DFT results

Q: What does LAK on r2SCAN geometries give for an In atom (neighbours O at 2.01, 2.05, 2.08, 2.30 and 2.34 Å; nearest metal Ga at 3.14 Å; 4.95 Å from the defect) at an O vacancy holding two H (charge +1; as two H on metals; the missing O was bonded to 1 Ga and 2 Zn; nearest metals Zn at 1.7 Å, Zn at 2.6 Å, Ga at 3.5 Å, Zn at 3.5 Å and Zn at 3.5 Å) in amorphous InGaZnO4 (remark: a learned potential made the glass; the isotropic part lacks core polarization; this form is never the stable one in HSE06)?
A: The A_iso(¹¹⁵In) is 13.2 MHz, the principal ¹¹⁵In hyperfine coupling constant of least magnitude is 12.5 MHz, the principal value of A(¹¹⁵In) with the second-largest magnitude is 12.5 MHz and the strongest principal hyperfine coupling to the indium-115 nucleus is 14.7 MHz.